Computed values

ScHf3Ni2 in Pmc21
functional: r²SCAN
volume: 18 Å³/atom

Tl3Cu2Cl4F2 in I4/mmm
functional: r²SCAN
nearest neighbours (Cu–F): 2.05 Å
nearest neighbours (Cu–Cl): 2.37 Å
nearest neighbours (Tl–F): 2.53 Å
nearest neighbours (Tl–Cl): 3.25 Å

(C2H10N2)Br2 in C2/m
functional: r²SCAN+rVV10
shear modulus: 8.5 GPa
Young's modulus: 22.3 GPa
Poisson ratio: 0.30
density: 2.20 g/cm³
hydrostatic bulk modulus: 18.6 GPa
universal anisotropy index: 1.5

Cs6NbF12 in R-3
functional: r²SCAN
volume: 29 Å³/atom